At the r2SCAN level, Rh2PdSi2 (space group P4/mbm) shows an energy of formation of -0.75 eV per atom.

According to PBEsol, NbTi2 (space group Fd-3m) has a theoretical band gap of 0.00 eV. Experimentally, NbTi2 (phase not stated) has a band gap of 0 eV (a metal, no gap).

According to SevenNet-l3i5+D3(BJ) (machine-learned potential), ordered GeS0.5Se1.5 (space group Cm) (-3.6% biaxial strain in the (001) plane) has a volume of 25.4 Å³ per atom.

At the PBEsol level, SrYSi (space group P4/nmm) shows an energy of formation of -0.45 eV per atom.

According to LDA, ZrSn7O16 (space group P1) (remark: doubtful: it includes the strain energy of another functional's geometry) has an energy of formation of -2.19 eV per atom.

At the OFR2 level, MgZrPdCu (space group F-43m) shows a density of states within about 0.2 eV of the Fermi level of 0.762 states/eV per atom and a mean Fermi velocity of 4.082 10⁵ m/s.

According to SCAN, AgBiW2O8 (space group I-4) has a theoretical smallest direct gap of 2.693 eV.

At the r2SCAN level, SrMgZn2Ge2 (space group P-3m1) (-2.4% biaxial strain in the (0001) plane) shows a density of states within about 0.2 eV of the Fermi level of 0.114 states/eV per atom, an energy relative to the unstrained cell of 13.51 meV/atom and a mean in-plane stress, positive in tension of -4.472 GPa.